First-principles data

Formula	Symmetry	System	Theory	Remark	Binding energy (positive for attraction) [eV]
Cu	Fm-3m	Ag_Cu + H_i defect complex, separated by 3.12 Å, 3 host atoms adjacent to both, 6 Cu around H, 108-site supercell	r2SCAN meta-GGA	not checked against measurements	0.015